First-principles data

[HSE06+D3] C14 LaOs2: spin magnetic moment of Os = 0.19 μB